First-principles data

We ran DFT-PBEsol on a substitutional niobium impurity at the tungsten site (site 2 of 2) in TaW2MoP4 (Pmm2) (Nb doping level: 25%) and found that its density of states within about 0.4 eV of the Fermi level is 0.424 states/eV per atom. We ran LAK on ordered Ta0.5Nb0.5WO4 (Cmm2) and found that its density of states within about 0.4 eV of the Fermi level is 0.334 states/eV per atom. We ran RPBE on a neutral Nb interstitial in Nb2C (Pnma) (24-atom cell) and found that its density of states within about 0.4 eV of the Fermi level is 0.479 states/eV per atom. When a substitutional platinum impurity at the copper site in theta-Al2Cu (I4/mcm) (Pt doping level: 12.5%) is calculated with DFT-PBEsol, the density of states within about 0.4 eV of the Fermi level is 0.356 states/eV per atom. When Ti3Nb3Al2C4 (P-3m1) is calculated with DFT-PBEsol, the density of states within about 0.4 eV of the Fermi level is 0.309 states/eV per atom. We ran DFT-PBE on a neutral Zn-on-Zr antisite in C15 ZrZn2 (Fd-3m) (24-atom cell) and found that its density of states within about 0.4 eV of the Fermi level is 0.741 states/eV per atom. When a substitutional sulfur impurity at the tellurium site in PdTeSe (P3m1) (on 1 of 9 sublattice sites) is calculated with DFT-PBEsol, the density of states within about 0.4 eV of the Fermi level is 0.410 states/eV per atom. When a neutral vacancy on the nitrogen sublattice (next to 4 Hf and 2 Ti) in ordered Hf0.75Ti0.25N (Pm-3m) (32 atoms per supercell) is calculated with DFT-PBE, the density of states within about 0.4 eV of the Fermi level is 0.392 states/eV per atom. We ran DFT-PBEsol on NaSn2As2 (R-3m) and found that its density of states within about 0.4 eV of the Fermi level is 0.285 states/eV per atom. When a substitutional antimony impurity at the niobium site in 3R-NbS2 (Sb doping level: 8.33%) is calculated with DFT-r2SCAN, the density of states within about 0.4 eV of the Fermi level is 0.475 states/eV per atom. We ran DFT-PBE on Cu3SbSe4 (Fmm2) and found that its density of states within about 0.4 eV of the Fermi level is 0.493 states/eV per atom. We ran revTPSS on TaTi3Si4 (Pmmm) and found that its density of states within about 0.4 eV of the Fermi level is 0.571 states/eV per atom. When a substitutional gallium impurity at the silicon site (site 3 of 3) in Si5CGe4 (I-4m2) (Ga doping level: 10%) is calculated with DFT-PBE (remark: doubtful), the density of states within about 0.4 eV of the Fermi level is 0.148 states/eV per atom. We ran DFT-PBE on a substitutional aluminum impurity at the copper site (site 1 of 5) in MgCu5S6 (Cm) (Al doping level: 6.67%) and found that its density of states within about 0.4 eV of the Fermi level is 0.718 states/eV per atom. When neutral antisite tellurium on the bismuth sublattice in maslovite (PtBiTe) (24 atoms per supercell) is calculated with DFT-PBEsol, the density of states within about 0.4 eV of the Fermi level is 0.480 states/eV per atom. We ran DFT-PBEsol on a substitutional silver impurity at the platinum site in L11 PtCu (R-3m) (Ag doping level: 6.25%) and found that its density of states within about 0.4 eV of the Fermi level is 0.492 states/eV per atom. We ran DFT-PBEsol on a neutral W vacancy in WB4 (Immm) (under +1.5% of biaxial strain in the (001) plane, 40-atom cell) and found that its density of states within about 0.4 eV of the Fermi level is 0.191 states/eV per atom. When a substitutional bismuth impurity at the silicon site in WSiC2 (P63mc) (Bi doping level: 25%) is calculated with DFT-PBEsol, the density of states within about 0.4 eV of the Fermi level is 0.340 states/eV per atom. When CoTa3S6 (P6322) is calculated with LAK, the density of states within about 0.4 eV of the Fermi level is 0.305 states/eV per atom. We ran TPSS on W substituting for Hf in HfTa2NbN4 (P-6m2) (1 in 4) and found that its density of states within about 0.4 eV of the Fermi level is 0.239 states/eV per atom. We ran DFT (LDA) on SnSi3Ge4 (P3m1) and found that its density of states within about 0.4 eV of the Fermi level is 0.084 states/eV per atom. We ran DFT-r2SCAN on a substitutional zinc impurity at the aluminum site (site 5 of 5) in Ca2CuAl7 (Cmm2) (on 1 of 21 sublattice sites) and found that its density of states within about 0.4 eV of the Fermi level is 0.237 states/eV per atom. We ran DFT-PBE on a neutral vacancy on the hafnium sublattice in ordered Hf0.5Ti0.5Si2 (Amm2) (30 atoms per supercell) and found that its density of states within about 0.4 eV of the Fermi level is 0.260 states/eV per atom. We ran DFT-PBE on ordered Hf0.5Zr0.25Ti0.25CuSi2 (I4mm) (remark: doubtful) and found that its density of states within about 0.4 eV of the Fermi level is 0.362 states/eV per atom.